Simulation summary

| crystal | symmetry | system | functional | remark | substitution energy [eV] |
|---|---|---|---|---|---|
| InGa3Sb4 | R3m | Se substituting for Sb (site 2 of 4), 1 in 16 | MACE-MPA-0 (machine-learned potential) | - | -0.2 |
| Al4TeSe2S | P3m1 | Bi substituting for Se (site 2 of 2), 1 in 8 | PBE+D3(BJ) | - | 2.8 |
| Ti2CN | R-3m | O substituting for C, 1 in 7 | AM05 | doubtful: it includes the strain energy of another functional's geometry | -3.6 |
| orthorhombic SiS2 | Ibam | Sn substituting for Si, 1 in 16 | PBE | doubtful: it includes the strain energy of another functional's geometry | 1.3 |
| monoclinic WMoS3Se | Cm | Fe-on-Mo substitution (next to 5 S and 1 Se), on 1 of 4 sublattice sites | PET-OMat-S (machine-learned potential) | doubtful: it includes the strain energy of another functional's geometry | 2.4 |
| YAlO3 | Imma | Zr substituting for Y, 1 in 8 | LDA | doubtful: it includes the strain energy of another functional's geometry | 3.1 |
| cubic Cs2LiIrC6N6 | Fm-3m | K-on-Cs substitution, on 1 of 4 sublattice sites | PET-MAD-S 1.6 (machine-learned potential) | - | 0.6 |
| 4H-ZnS | - | Cd-on-Zn substitution (site 1 of 2), on 1 of 16 sublattice sites | PBE | - | 0.5 |
| SiGe | R-3m | As substituting for Si, 1 in 14 | LDA | - | 0.5 |
| Ga2CO | R3m | F substituting for O, 1 in 7 | PBEsol | - | 0.8 |
| ScInN2 | Pmn21 | O substituting for N (next to 1 In and 3 Sc), 1 in 16 | SevenNet-0 (machine-learned potential) | - | -3.4 |
| Sb2S3 | - | Ti substituting for Sb (3-fold site) in a sheet, 1 in 12 | AM05 | doubtful: it includes the strain energy of another functional's geometry | -2.1 |
| Y2GeSiO7 | Cm | Cl substituting for O (site 1 of 5), 1 in 21 | MACE-MPA-0 (machine-learned potential) | - | 3.4 |
| rhombohedral CdAl2SO3 | R-3m | Ag-on-Cd substitution, on 1 of 4 sublattice sites | PET-OMat-S (machine-learned potential) | - | 1.8 |
| tetragonal Sr2H2ClBr | P4mm | S-on-Cl substitution, on 1 of 4 sublattice sites | SevenNet-l3i5 (machine-learned potential) | - | 1.8 |
| InGa3Se3S | P3m1 | I substituting for Se (site 1 of 3), 1 in 12 | MACE-MPA-0 (machine-learned potential) | doubtful: it includes the strain energy of another functional's geometry | 0.6 |
| monoclinic YNbO4 | P2/c | Ca-on-Y substitution, on 1 of 4 sublattice sites | PET-MAD-S 1.6+D3(BJ) (machine-learned potential) | - | 4.2 |
| beta-TiCl3 | - | Ru-on-Ti substitution, on 1 of 6 sublattice sites | PBE | doubtful: it includes the strain energy of another functional's geometry | 4.0 |
| Pb2Sn4Se3Te3 | P2/m | Bi substituting for Sn (site 2 of 2), 1 in 8 | r2SCAN | doubtful: the cells may differ in a second way, such as a distortion that only some of them made, so their differences needn't come from the stated change | 0.7 |
| trigonal W2SSe3 | P3m1 | Te-on-S substitution, on 1 of 4 sublattice sites | PET-OMat-S+D3(BJ) (machine-learned potential) | - | 1.3 |
| trigonal In2Ga3AlSb6 | P3m1 | S-on-Sb substitution (site 6 of 6), on 1 of 18 sublattice sites | r2SCAN | - | 0.0 |
| Bi2InSbTe6 | - | S-on-Te substitution (site 2 of 6) in a sheet, on 1 of 12 sublattice sites | PBE | doubtful: it includes the strain energy of another functional's geometry | 0.0 |
| orthorhombic MoFe2B4 | Immm | Re-on-Mo substitution, on 1 of 5 sublattice sites | MACE-MPA-0 (machine-learned potential) | - | 1.4 |
| thortveitite-type Sc2Si2O7 | - | Sb-on-Si substitution, on 1 of 6 sublattice sites | LDA | doubtful: it includes the strain energy of another functional's geometry | 7.5 |
| tetragonal HfZr3O8 | P-4m2 | Y-on-Zr substitution (site 2 of 2), on 1 of 12 sublattice sites | PET-OMat-S (machine-learned potential) | - | 1.2 |
| beta-GaS | P63/mmc | Sn-on-Ga substitution, 1-in-16 doping, with +1% equibiaxial strain parallel to (0001) | PET-OMat-S (machine-learned potential) | doubtful: it includes the strain energy of another functional's geometry | 1.3 |
| monoclinic Mg5ZnO6 | C2/m | In-on-Mg substitution (site 3 of 3), on 1 of 10 sublattice sites | PET-OMAD-S+D3(BJ) (machine-learned potential) | - | 5.1 |
| tetragonal BPS4 | I-4 | Si-on-B substitution, on 1 of 5 sublattice sites | r2SCAN | - | 1.2 |
| In6PAs5 | P2 | Te substituting for As (site 3 of 3), 1 in 10 | PBEsol | doubtful: it includes the strain energy of another functional's geometry | 0.4 |
| orthorhombic LiAuS | Fddd | Zn-on-Li substitution, on 1 of 8 sublattice sites | r²SCAN+D4 | - | 3.0 |
| trigonal GaAlNP | P3m1 | Pb-on-Ga substitution, on 1 of 9 sublattice sites | PBE | doubtful: it includes the strain energy of another functional's geometry | 3.3 |
| CaNi2Si | P63/mmc | Cu substituting for Ni, 1 in 16 | PET-OMat-S (machine-learned potential) | - | 0.4 |